Crystal & Space group & Case & Theory & Result \\
\hline
CaSb2S4 & Pnma & (001) surface & r2SCAN+rVV10 & surface energy 0.41 J/m² \\
Ag2MgTe2 & P-3m1 & - & r2SCAN+rVV10 & energy of formation -0.42 eV per atom \\
Sr10Au5Bi2Sb3 & I4/mmm & temperature: 600, bands: hse06, carriers: electrons, doping: 19 & strained cells' stresses (r2SCAN+rVV10) & longitudinal modulus, as AMSET was given it 75 GPa \\
Na2SnGeI3Br3 & R3 & - & r2SCAN+rVV10 & lowest optical vibration at Γ 26 cm⁻¹; highest vibration at Γ, with the longitudinal shift 196 cm⁻¹; mean frequency of the polar vibrations 76 cm⁻¹ \\
BeAl31As32 & P-43m & - & DFT-r2SCAN & net moment 0.00 μB per atom \\
ScZr2 & Immm & spin-orbit: if heavy & DFT-r2SCAN & logarithmic mean energy of the phonons that couple in r2SCAN, with any correction for spin-orbit coupling 13.3 meV; London penetration depth without defects in r2SCAN, with any correction for spin-orbit coupling 68 nm; coherence length without defects in r2SCAN, with any correction for spin-orbit coupling 25 nm; spread of the superconducting gap over the Fermi surface in r2SCAN, with any correction for spin-orbit coupling 53 %; product of λ and the phonons' mean square energy in r2SCAN, with any correction for spin-orbit coupling 212 meV² \\
WSeS & R3m & carriers: holes & a model fitted to full electron-phonon transport (PBEsol, on bands fitted to HSE06's, with spin-orbit coupling) & best power factor with holes, as a mean over directions, by a model fitted to full matrix elements 38 μW/(cm K²) \\
YTaRu2Os2Sn2 & P-4m2 & - & DFT-r2SCAN & volume 16.9 Å³ per atom \\